formula	space group	case	method	result
SrRhO6I	P312	(11-20) surface, 10.4 Å film	BEEF-vdW	calculated bandgap energy 0.86 eV
MgCdZn4O6	-	(100) film, about 13 Å thick ({001} on the underlying tetragonal axes), with Ni for the outermost Zn	DFT-r2SCAN	magnetic moment per atom 0.33 μ_B/atom